r2SCAN ΔSCF on r2SCAN+rVV10 geometries predicts that a surface Co atom (bonded to 9 Co, and to W of the adsorbate; 0.1 Å below the adsorbate-free surface's top heavy atom) beside reacted WOCl4 (split into Cl3OW (on Co) and Cl (on Co)) on bare Co(0001) (coverage 1.19 per nm²) (remark: its lab check passed, but had no case like this; its calibration, in a metal, may not carry over; other products may be lower; about the mean of a spin-split line) has a Co 2p3/2 BE (vs. E_F, one-point calibration to experiment) of 778.61 eV.